Formula, Space group, Case, Functional, Remark, Result
Ti2Sc2O7, C2/m, -, r²SCAN, -, frequency of the highest optical mode at Γ in the computed cell 886.1 cm^-1
PbCaF4, P4/mmm, -, r²SCAN, -, frequency of the highest optical mode at Γ in the computed cell 371.1 cm^-1; mixing energy relative to CaF2 and PbF2 in the Fm-3m structure 21.14 meV atom⁻¹
galena (PbS), Fm-3m, -, rVV10, -, frequency of the highest optical mode at Γ in the computed cell 228.3 cm^-1
TaGa3, Fmmm, -, MACE-MPA-0 (machine-learned potential), -, frequency of the highest optical mode at Γ in the computed cell 230.9 cm^-1
In5GaAsPSb4, Cm, -, r²SCAN, -, frequency of the highest optical mode at Γ in the computed cell 294.4 cm^-1; mixing energy relative to In5GaAs2Sb4 and In5GaP2Sb4 in the Cm structure -0.027 meV atom⁻¹
Ni5Co, P2/m, -, PET-OMat-S (machine-learned potential), -, frequency of the highest optical mode at Γ in the computed cell 297.4 cm^-1
WSr2O5, C2/c, -1.2% biaxial strain in the (001) plane, r²SCAN, -, frequency of the highest optical mode at Γ in the computed cell 874.8 cm^-1; total energy per atom referenced to zero strain 2.306 meV atom⁻¹; half-trace of the in-plane stress tensor (compression negative) -2.153 GPa
Ga4InAgTe4Se4, P-42m, -, HSE, -, frequency of the highest optical mode at Γ in the computed cell 262.6 cm^-1
BiHg2Ba4AsSb2, Pm, -, r²SCAN, -, frequency of the highest optical mode at Γ in the computed cell 157.3 cm^-1
ZnMg3Cd2S6, Cm, -, HSE, -, frequency of the highest optical mode at Γ in the computed cell 375.4 cm^-1
HfGe2N4, I-42d, -, GGA-PBEsol, -, frequency of the highest optical mode at Γ in the computed cell 796.8 cm^-1
NaAgSeTe2, C2/c, -, GGA-PBEsol, -, frequency of the highest optical mode at Γ in the computed cell 178.9 cm^-1
SiO2, Ama2, -, PET-OMat-S (machine-learned potential), -, frequency of the highest optical mode at Γ in the computed cell 1186 cm^-1
Pd2RbK3O4, Cm, -, SevenNet-l3i5+D3(BJ) (machine-learned potential), -, frequency of the highest optical mode at Γ in the computed cell 491.6 cm^-1; mixing energy relative to Rb2PdO2 and K2PdO2 in the Immm structure 5.197 meV atom⁻¹
ZrSrO3, P2_1/m, -, GGA-PBEsol, -, frequency of the highest optical mode at Γ in the computed cell 759.1 cm^-1
Fr2PI3Br2, Cm, -, BEEF-vdW, -, frequency of the highest optical mode at Γ in the computed cell 342.4 cm^-1; mixing energy relative to Fr2PBr5 and Fr2PI5 in the I4mm structure 5.169 meV atom⁻¹
TaTl2SI5, I4mm, -, HSE, -, frequency of the highest optical mode at Γ in the computed cell 500.8 cm^-1
RbP3, I4/mcm, -, r2SCAN+D3(BJ), -, frequency of the highest optical mode at Γ in the computed cell 824.3 cm^-1
LuY3Ba4O10, Cm, -, HSE, -, frequency of the highest optical mode at Γ in the computed cell 650.6 cm^-1; mixing energy relative to Ba2Lu2O5 and Ba2Y2O5 in the Ima2 structure -1.410 meV atom⁻¹
ScGe, P2_1/m, -, PET-OMAD-S (machine-learned potential), -, frequency of the highest optical mode at Γ in the computed cell 276.8 cm^-1
Ba4AsBrCl4, Cm, -, HSE, -, frequency of the highest optical mode at Γ in the computed cell 179.7 cm^-1; mixing energy relative to Ba4AsBr5 and Ba4AsCl5 in the Immm structure 2.992 meV atom⁻¹
Zn5AlV4, P1, -, GGA-PBEsol, "doubtful: the cells may differ in a second way, such as a distortion that only some of them made, so their differences needn't come from the stated change", frequency of the highest optical mode at Γ in the computed cell 340.5 cm^-1
PbCd2Se3, Imm2, -, GGA-PBEsol, -, frequency of the highest optical mode at Γ in the computed cell 180.4 cm^-1
OsHBr6, C2/m, at 4 GPa, rVV10, -, frequency of the highest optical mode at Γ in the computed cell 966.2 cm^-1; max. atomic spin moment m_s 1.287 μB